Q: What does PBEsol give for RhZnSb (space group F-43m)?
A: The formation energy is -0.30 eV per atom.

Q: What does HSE06 give for MnNi2Cu (space group I4/mmm) (remark: doubtful: it includes the strain energy of another functional's geometry)?
A: The formation energy is -0.05 eV per atom.